First-principles data

| formula | symmetry | case | method | result |
|---|---|---|---|---|
| Cs<sub>2</sub>Te<sub>3</sub> (cesium telluride) | Cmc2<sub>1</sub> | - | HSE06 hybrid DFT | calculated minimum direct energy gap 1.30 eV; calculated E<sub>g</sub> (with SOC) 1.14 eV |
| K3Ag(ClO4)4 | Pm | no spin | HSE06 hybrid DFT | calculated minimum direct energy gap 5.81 eV; D<sub>calc</sub> 2.79 g/cm3 |
| Cd<sub>3</sub>BeSe<sub>4</sub> (cadmium beryllium selenide) | P-43m | - | HSE06 hybrid DFT | calculated minimum direct energy gap 2.12 eV; calculated E<sub>g</sub> (with SOC) 1.98 eV |
| Cs<sub>2</sub>Li<sub>2</sub>P<sub>2</sub>Se<sub>6</sub> | C2/m | - | HSE06 hybrid DFT | calculated minimum direct energy gap 2.58 eV; calculated E<sub>g</sub> (with SOC) 2.47 eV |